First-principles data

When a substitutional germanium impurity at the lanthanum site adjacent to a substitutional germanium impurity at the lanthanum site in hexagonal lanthanum(III) oxide (charge 0, atom: Ge with 4 O at 1.76 to 1.82 Å, part of the defect) is calculated with PBEsol ΔSCF on r2SCAN geometries (remark: such values missed their lab check), the core-level Ge 2p binding-energy shift (relative to Ge on La's site at charge +1) is -0.20 eV.